Simulation summary

When AmAu4 (I4/mmm) is calculated with r2SCAN, the americium 6d occupation number per atom is 2.1, the occupied Am 6d band centre relative to EF is -3.50 eV, the americium 5f occupation number per atom is 6.7, the occupied Am 5f band centre relative to EF is -0.45 eV, the gold 5d occupation number per atom is 9.7 and the occupied Au 5d band centre relative to EF is -4.29 eV.

When the potassium thallium lanthanum sulfide K4TlLa3S8 (R-3m) is calculated with r²SCAN+rVV10, the effective mass of electrons is 0.30 mₑ.

We ran r²SCAN+rVV10 on CsEuBrCl2 (P4/mbm) and found that its bromine 4p occupation number per atom is 5.5, its occupied Br 4p band center relative to the valence band maximum is -4.95 eV, its chlorine 3p occupation number per atom is 5.5 and its occupied Cl 3p band center relative to the valence band maximum is -5.20 eV.

We ran r²SCAN+rVV10 on the rubidium neodymium telluride RbNdTe2 (R-3m) and found that its electron effective mass for density of states calculations is 1.3 mₑ, its electron effective density of states (Nc) at 300 K is 3.7e+19 cm^-3, its energy separation to the next conduction band is 1.95 eV, its hole effective mass is 0.55 mₑ, its hole density-of-states effective mass is 1.1 mₑ and its Nv at 300 K is 2.8e+19 cm^-3.

We ran r2SCAN on Ba5Ag2Bi intermetallic (I4/mcm) and found that its formation energy is -0.49 eV per atom.

We ran r2SCAN on Sr4ZnIn2 intermetallic (R-3m) and found that its formation energy is -0.34 eV per atom.

We ran r2SCAN on Zr6GeTe2 (P-62m) and found that its theoretical density is 7.42 g/cm^3.

We ran r²SCAN + spin-orbit coupling on K3H2At3 (P-1) and found that its hole-band spin splitting is 0.00 meV, its k-linear spin-splitting coefficient of the valence band is 0.00 eV Å, its conduction-electron spin splitting is 0.00 meV and its coefficient α of the linear-in-k spin splitting in the conduction band is 0.00 eV Å.